Simulation summary

PBEsol on rescaled r2SCAN geometries gives an added carbon atom in amorphous Ru72B28 (in one cell, at the highest saddle of the easiest endless path, with nearby atoms Ru 1.92, Ru 1.96, Ru 2.01, Ru 2.03, Ru 2.05 Å away, without zero-point energy) (remark: not checked against measurements; for H in metallic glasses such barriers are mostly above the measured ones; a learned potential made the glass) a Q_perm per atom, from diamond of 2.03 eV.

r2SCAN gives an added bromine atom in amorphous WSi2 (ensemble average over cells, no zero-point contribution) (remark: not checked against measurements; leaves out a cell with no converged saddle; for H in metallic glasses such barriers are mostly above the measured ones; a learned potential made the glass) a permeation activation energy (per atom, referenced to gas-phase Br2) of 5.03 eV.

r2SCAN predicts that an extra Cl atom in amorphous Ta4N (mean over cells, without zero-point energy) (remark: not checked against measurements; for H in metallic glasses such barriers are mostly above the measured ones; a learned potential made the glass) has a permeation activation energy (per atom, referenced to gas-phase Cl2) of 2.47 eV.